Simulation summary

CsVTeO6 (C2) / HSE06 / electronic permittivity: 4.17 / lowest optical vibration at Γ: -18 cm⁻¹ / highest vibration at Γ, with the longitudinal shift: 1017 cm⁻¹ / largest principal Born charge of V: 9.50 e / largest principal refractive index: 2.11
KCu2GaS3 (Ama2) / r2SCAN / electronic permittivity: 7.04 / lowest optical vibration: 51 cm⁻¹ / highest vibration at Γ, with the longitudinal shift: 416 cm⁻¹ / frequency of K in step with its own copies: 76 cm⁻¹
Cs2Y2Se3O13 (C2/c) / r2SCAN / electronic permittivity: 2.76 / lowest optical vibration at Γ: 12 cm⁻¹ / highest vibration at Γ, with the longitudinal shift: 935 cm⁻¹
TaIrSr2O6 (P21/c) / r2SCAN / electronic permittivity: 5.73 / lowest optical vibration: 74 cm⁻¹ / highest vibration at Γ, with the longitudinal shift: 838 cm⁻¹ / largest principal refractive index: 2.40 / largest principal Born charge of Ta: 8.21 e
LaNaO2 (I41/amd) / r2SCAN / electronic permittivity: 3.64 / lowest optical vibration: 79 cm⁻¹ / top vibration frequency: 556 cm⁻¹
delafossite CuScO2 (R-3m) / r2SCAN / electronic permittivity: 5.50 / lowest optical vibration: 139 cm⁻¹ / highest vibration at Γ, with the longitudinal shift: 738 cm⁻¹ / largest principal refractive index: 2.41 / largest principal Born charge of Sc: 4.31 e
tetragonal InLiO2 / PBE / electronic permittivity: 4.47 / lowest optical vibration at Γ: 119 cm⁻¹ / highest vibration at Γ, with the longitudinal shift: 624 cm⁻¹ / total width of the hyperbolic ranges: 409 cm⁻¹
Ge2N3H (Cmc21) / r2SCAN / electronic permittivity: 4.22 / lowest optical vibration at Γ: 146 cm⁻¹ / highest vibration at Γ, with the longitudinal shift: 3457 cm⁻¹ / polar coupling factor 1/ε∞ − 1/ε0: 0.1077